First-principles data

compound  system  functional  remark  result
In-Ga-Zn oxide (amorphous, 2:3:1 metal atomic ratio)  Zn atom (bonded to 5 O; 3.98 Å from the defect) at an O vacancy (charge 0; the missing O was bonded to 2 In, 1 Ga and 1 Zn; nearest metals Zn at 1.6 Å, Ga at 1.7 Å, In at 2.4 Å, In at 2.6 Å and In at 3.5 Å)  r²SCAN  such values missed their lab check; a learned potential made the glass  quadrupole coupling C_Q of ⁶⁷Zn 37.3 MHz; field-gradient asymmetry η 0.33
a-InZnO (In:Zn = 1:2)  Zn atom (bonded to 4 O; 3.96 Å from the defect) at interstitial H (charge +1; as a hydroxyl; nearest metals In at 2.5 Å, In at 2.5 Å, In at 2.6 Å, In at 2.7 Å and In at 3.5 Å)  HSE06 on r²SCAN geometries  such values missed their lab check; a learned potential made the glass; includes a lasting rearrangement of the glass; the sign means little, as η is near 1  quadrupole coupling C_Q of ⁶⁷Zn -21.5 MHz
In-Ga-Zn oxide (amorphous, 10:1:1 metal atomic ratio)  Zn atom (bonded to 4 O; 3.07 Å from the defect) at an O vacancy (charge +2; the missing O was bonded to 3 In and 1 Zn; nearest metals In at 2.0 Å, Zn at 2.2 Å, In at 2.2 Å, In at 2.9 Å and Zn at 3.1 Å)  r²SCAN  such values missed their lab check; a learned potential made the glass; includes a lasting rearrangement of the glass  quadrupole coupling C_Q of ⁶⁷Zn 17.1 MHz; field-gradient asymmetry η 0.44
a-InZnO (In:Zn = 1:5)  Zn atom (bonded to 4 O; 2.43 Å from the defect) at interstitial H (charge +1; as a hydroxyl; nearest metals Zn at 2.3 Å, Zn at 2.4 Å, In at 2.5 Å, In at 2.7 Å and Zn at 2.9 Å)  r²SCAN  such values missed their lab check; a learned potential made the glass  quadrupole coupling C_Q of ⁶⁷Zn -17.3 MHz; field-gradient asymmetry η 0.51
amorphous In-Zn oxide (In:Zn = 2:1)  Zn atom (bonded to 4 O; 3.20 Å from the defect) at an O vacancy with one H 2.8 Å away (charge -1; as H on metal; the missing O was bonded to 3 In; the metals nearest to the vacant site are In at 1.4 Å, Zn at 2.0 Å, Zn at 2.4 Å, In at 2.5 Å and Zn at 3.2 Å)  HSE06 on r²SCAN geometries  such values missed their lab check; a learned potential made the glass; the structure isn't a minimum in HSE06; it may ionize in a larger cell; metals trap two of the electrons, and in HSE06 such forms are almost never as stable as charge +1  quadrupole coupling C_Q of ⁶⁷Zn 14.2 MHz
non-crystalline InGaZnO₄ formed by cooling at 3 kelvin per picosecond  Zn atom (bonded to 5 O; 3.85 Å from the defect) at an O vacancy (charge +2; the missing O was bonded to 1 Ga and 2 Zn; nearest metals Zn at 2.1 Å, Ga at 2.1 Å, Zn at 2.9 Å, In at 2.9 Å and Ga at 3.1 Å)  HSE06 on r²SCAN geometries  such values missed their lab check; a learned potential made the glass; includes a lasting rearrangement of the glass  quadrupole coupling C_Q of ⁶⁷Zn 16.5 MHz
a-InZnO (In:Zn = 1:3)  Zn atom (bonded to 4 O; 2.04 Å from the defect) at an O vacancy with one H 3.2 Å away (charge -1; as H on metal; the missing O was bonded to 4 Zn; the metals nearest to the vacant site are Zn at 1.5 Å, Zn at 1.6 Å, Zn at 2.0 Å, Zn at 2.7 Å and Zn at 3.2 Å)  LAK on r²SCAN geometries  such values missed their lab check; a learned potential made the glass; it may ionize in a larger cell; metals trap two of the electrons, and in HSE06 such forms are almost never as stable as charge +1; the sign means little, as η is near 1  quadrupole coupling C_Q of ⁶⁷Zn 8.5 MHz
In-Ga-Zn oxide (amorphous, 2:1:1 metal atomic ratio)  Zn atom (bonded to 5 O; 2.62 Å from the defect) at an O vacancy with one H 3.7 Å away (charge -1; as H on metal; the missing O was bonded to 1 In, 1 Ga and 1 Zn; the metals nearest to the vacant site are In at 2.2 Å, In at 2.6 Å, Ga at 3.3 Å, Zn at 3.6 Å and Ga at 3.8 Å)  r²SCAN  such values missed their lab check; a learned potential made the glass; it may ionize in a larger cell; metals trap two of the electrons, and in HSE06 such forms are almost never as stable as charge +1; includes a lasting rearrangement of the glass  quadrupole coupling C_Q of ⁶⁷Zn 22.0 MHz; field-gradient asymmetry η 0.37